Simulation summary

Formula; Case; Functional; Remark; Result
(111) face of bare nickel; ordered monolayer of the phosphonic acid C11H23O3P (R-PO(OH)2 → RPO3H* + ½ H2, R = undec-10-enyl); BEEF-vdW on rev-vdW-DF2 geometries; this kind of calculation missed its lab check; most favourable monolayer density in terms of energy per molecule (of 3.21, 3.85 and 4.81) 4.81 molecules/nm²
uncovered (110) surface of GeO₂ with the rutile structure; ordered monolayer of the carboxylic acid C9H18O2 (R-COOH → RCOO* + H*, R = octyl, H* on a surface anion); r2SCAN+rVV10 on rev-vdW-DF2 geometries; "this kind of calculation missed its lab check; sensitive to the slab's thickness; at one density or more, protons moved, so the layer isn't quite the equation's product"; most favourable monolayer density in terms of energy per molecule (of 2.8, 3.74 and 4.2) 2.80 molecules/nm²